With DFT-PBEsol, we obtain for monoclinic ordered Ge0.25Si0.75O2 (space group C2/m) (-0.5% (100) biaxial strain) a maximum first-shell bond length around germanium of 1.897 Å and a lattice strain Δd/d0 of the (100) planes of 0.514 %.